| Crystal | Symmetry | Functional | Result |
|---|---|---|---|
| elpasolite-type Cs₂AgInF₆ | - | r2SCAN | NN In–F separation 2.09 Å; NN Ag–F separation 2.44 Å; NN Cs–F separation 3.21 Å |
| Ca₂Si₈PoO₂₀ | I422 | r2SCAN | formation energy -2.90 eV atom⁻¹ |
| C₂₄H₂₂N₄O₆ | P-1 | r²SCAN+rVV10 | NN H–O separation 1.00 Å; NN H–N separation 1.01 Å; NN C–H separation 1.08 Å; NN C–O separation 1.25 Å; NN O–N separation 1.31 Å; shortest C–C distance 1.37 Å |
| Mg3GaAs3 | Pnma | r2SCAN | VBM-referenced center of mass of the occupied As 4p partial DOS -2.61 eV |